First-principles data

1. iodine ad-atom on a single freestanding sheet of 2H-phase WSe2: r2SCAN+rVV10 (remark: not checked against measurements) binding energy of the free neutral atom to the sheet (positive if bound) 0.65 eV